DFT results

crystal  space group  system  functional  remark  result
wurtzite-structure Al0.83Sc0.17N with 4.17% of its cation sites occupied by La  -  fully relaxed, one Al38Sc8La2N48 SQS, lowest unconstrained polarization switching pathway found for 48 f.u.  HSE06 on r²SCAN+rVV10 geometries  not checked against measurements  energy barrier to polarisation reversal, ΔEb 64.6 meV per formula unit
heavily doped Si (Fd-3m) with As substituting for 1.56% of the host atoms (7.7×10²⁰ cm⁻³)  -  non-SOC calculation, ordered array of neutral impurities, host at its undoped r2SCAN lattice constants  r²SCAN  the same calculation in HSE06 missed its lab check  calculated Δ(EC − EV) on doping for the host-like band edges -0.013 eV
cubic SeZn  F-43m  (111) lamella of four hexagonal-stacked layers, both boundaries taken together  HSE06 on r²SCAN geometries  not checked against measurements  fault energy per unit area 26.9 mJ/m²
Si(100)-(2×1) with one OH and one H coadsorbed on each dimer in a non-alternating arrangement along the row  -  O atom (in CO2; bonded to C, and to Si of the surface) of reacted CO2 (inserted into a surface Si-Si bond), adsorbate coverage of 0.85 per nm²  HSE06 ΔSCF on r²SCAN+rVV10 geometries  other products may be lower  oxygen 1s ionisation energy referred to the adsorbate-free surface's vacuum level after calibration against a single measured line 536.61 eV
gaseous Zn(Me-amd)  -  name: (N,N'-dimethylacetamidinato)zinc  ωB97M-V without VV10//ωB97X-D3(BJ)  -  electric dipole moment 2.43 D
the reaction Cu(P(CH3)3)(Cp)* + O* → Cu(cyclo[CCHCHCHCH])(P(CH3)3)* + OH* on Cu(111)  -  -  harmonic transition-state theory on RPBE//rev-vdW-DF2  -  log10 of the site-normalized backward rate constant in s⁻¹ at unit coverages, 300 °C 3.9
monoclinic Al9Ir2  P2_1/c  structure optimized with r2SCAN, axes chosen so that c > b > a  r²SCAN with spin–orbit coupling + Boltzmann transport with a constant relaxation time  the same calculation in r2SCAN missed its lab check on Hall coefficients for a constant mean free path; a component's sign depends on the scattering that is assumed  295 K ordinary Hall coeff. (low field, avg. over directions, − for electrons, + for holes) 0.674 ×10⁻¹⁰ m³/C
gas-phase dissociative electron attachment e⁻ + AlEt2 → AlEt + C2H5⁻  -  -  B2GP-PLYP-D3(BJ)//ωB97X-D3(BJ)  not checked against measurements  Eth (thermochemical, 0 K) 1.98 eV
clean W(110)  -  reaction Hf(NMe2)4 → C8H23HfN4* + H* (by C-H scission; Hf(NMe2)4 = tetrakis(dimethylamido)hafnium) at a full inhibitor layer of 1,2-ethanedithiol (bound by ethanedithiol → C2H4* + 2 S* + H2; 2.0 per nm²), less one molecule per cell,, lateral cell area: 1.48 nm²  r²SCAN+rVV10  -  Bader partial charge on the reacting C atom in the transition-state structure 0.56 e; Bader partial charge on the reacting H atom in the transition-state structure -0.28 e
gas-phase reaction InH2(SiH3) → InH + SiH4  -  -  transition-state theory on PBE0-D3(BJ)  not checked against measurements  log10(k∞/s⁻¹) at 200 °C -3.4; log10(k∞/s⁻¹) at 300 °C -0.7; log10(k∞/s⁻¹) at 400 °C 1.2
gaseous PMe2(NHMe)  -  name: dimethyl(methylamino)phosphine  ωB97M-V//ωB97X-D3(BJ)  -  change in cation energy upon geometry optimization from the neutral structure -1.22 eV
gas-phase dissociation SiPh(OMe)⁺ → SiPh⁺ + OCH3  -  -  ωB97M-V//ωB97X-D3(BJ)  not checked against measurements  fragmentation energy at 0 K 3.34 eV
titanium in place of an tantalum atom in amorphous Ru37Ta37N26  -  site-averaged  RPBE on r²SCAN geometries  not checked against measurements; a learned potential made the glass; only 2 sites gave a value; sites were chosen for an easy hop of the host's atom  dopant–vacancy pair binding energy, adjacent Ta vacancy, positive if attractive -0.07 eV; hopping barrier to a neighbouring vacant Ta site 0.97 eV; activation energy offset from tantalum self-diffusion by vacancy hopping (migration energy difference minus vacancy binding energy) -0.45 eV
Gd,Ce-codoped polar orthorhombic (Pca2_1) HfO2 with Gd on 6.25% and Ce on 3.12% of the cation sites and compensating vacancies on 1.56% of the O sites  -  zero stress, single Hf29Gd2CeO63 SQS, single domain, axis 1 ∥ long axis, axis 3 ∥ P (fluorite reference)  r²SCAN  not checked against measurements  piezoelectric strain coefficient d33 -1.7 pm/V; piezoelectric strain coefficient d31 -3.1 pm/V; piezoelectric strain coefficient d32 -2.0 pm/V; piezoelectric strain coefficient d15 -2.9 pm/V; piezoelectric strain coefficient d24 6.9 pm/V; d33,f of a substrate-clamped film along the c axis -3.27 pm/V
a-HfO2 slab with 6.7 surface OH per nm²  -  reaction O-H* + AsH3 → O-AsH2* + H2, lateral cell area 1.19 nm², under 10 Pa of gas  transition-state theory on rev-vdW-DF2//r²SCAN+rVV10  this method missed its lab check on sticking probabilities; a lower path may exist; one patch of a glass that a learned potential made; with estimated vibrations  Arrhenius activation energy Ea with the adsorbed state as initial state, T = 250 °C 2.15 eV; log10[k(250 °C)/s⁻¹] for the adsorbed precursor state reacting -9.0; log10 of the reverse rate constant in s⁻¹ at 250 °C 0.2; log10 of the reaction probability at 250 °C -20.7
an isolated pair of neutral B and Al atoms  -  lowest electronic state found, relative to the separate atoms  scalar-relativistic LDA  not checked against measurements  interaction energy at a separation of 0.3 Å 741.8 eV; interaction energy at a separation of 0.35 Å 528.4 eV; interaction energy at a separation of 0.4 Å 381.3 eV; interaction energy at a separation of 0.45 Å 279.0 eV; interaction energy at a separation of 0.5 Å 207.1 eV; interaction energy at a separation of 0.6 Å 119.7 eV
clean RuAl(110) surface  -  Cl atom (bonded to Al and 2 Ru of the surface) of reacted SiH3Cl (split into SiH (on Ru), 2 × H (on Ru) and Cl (on Al and Ru)), adsorbate coverage of 1.00 per nm²  r²SCAN ΔSCF on r²SCAN+rVV10 geometries  its lab check passed, but had no case like this; other products may be lower  binding energy of the Cl 2p3/2 photoemission line (zero at the Fermi level, calibrated using one measured line) 198.86 eV
amorphous SiO2 with 4.1 OH per nm²  -  (cyclopentadienyl)tris(dimethylamido)hafnium adsorbed on a full inhibitor layer of trimethoxy(propyl)silane (bound by Si(nPr)(OMe)3 + H* → SiC5H13O2* + CH4O; 2.8 per nm²), 1.45 nm² cell  rev-vdW-DF2//r²SCAN+rVV10  not checked against measurements; one patch of a glass that a learned potential made; the slab has a lower form  molecular adsorption energy, E(surface + molecule) − E(surface) − E(molecule) -0.64 eV
clean Ru(0001)  -  HfCl4 adsorbed on a full inhibitor layer of aniline (bound by aniline → C6H6N* + ½ H2; 1.9 per nm²), lateral cell area: 1.57 nm²  optB88-vdW//r²SCAN+rVV10  not checked against measurements  molecular adsorption energy, E(surface + molecule) − E(surface) − E(molecule) -2.80 eV
layered hexagonal (held flat) GaN with Mg on 8.33% of the cation sites and Hf on 8.33% of the cation sites  -  stress-free, one quasi-random Ga40Mg4Hf4N48 cell  r²SCAN+rVV10  -  effective coordination number (ECN) of Ga 3.7; mean bond length of gallium atoms 1.958 Å; effective coordination number (ECN) of Mg 4.3; mean bond length of magnesium atoms 2.092 Å; effective coordination number (ECN) of Hf 4.5; mean bond length of hafnium atoms 2.078 Å
Li interstitial in a-ZrSiO4  -  Fermi energy at midgap  PBEsol on r²SCAN geometries  not checked against measurements; a learned potential made the glass  most stable charge state 1 e
gaseous PBr3  -  name: phosphorus tribromide  PBE0-D3(BJ)//ωB97X-D3(BJ)  not checked against measurements  adiabatic ionisation potential (AIP) 9.18 eV; E(neutral) − E(anion) with both at the neutral equilibrium geometry 0.41 eV; adiabatic electron affinity (EA_a) 1.75 eV; vertical detachment energy of the anion 3.56 eV
amorphous In-Ga-Zn oxide (In:Ga:Zn = 10:1:1)  -  In atom (neighbours O at 2.11, 2.11, 2.11, 2.23, 2.26 and 2.30 Å; nearest metal Ga at 3.02 Å; 5.13 Å from the defect) at an O vacancy (charge +1; the missing O was bonded to 2 In and 1 Ga; nearest metals Ga at 2.0 Å, In at 2.3 Å, In at 2.7 Å, Zn at 3.6 Å and Ga at 3.8 Å)  HSE06 on r²SCAN geometries  not checked against measurements; a learned potential made the glass; this method's Ga and In couplings were 30 to 70% too small in two measured radicals; the isotropic part lacks core polarization; this form is never the stable one in HSE06  ¹¹⁵In Fermi contact hyperfine coupling 59.5 MHz; principal hyperfine parameter Aii of ¹¹⁵In (smallest in magnitude) 56.4 MHz; second-strongest principal hyperfine coupling to the indium-115 nucleus 56.6 MHz; largest-magnitude principal value of the ¹¹⁵In hyperfine tensor 65.5 MHz
tBuNH2 adsorbed on bare CoSi2(111), ending in a Si-Co-Si trilayer  -  molecular adsorption, coverage 0.91 nm⁻²  r²SCAN+rVV10  -  adsorbate net charge from Bader analysis -0.01 e; work function change upon adsorption -1.39 eV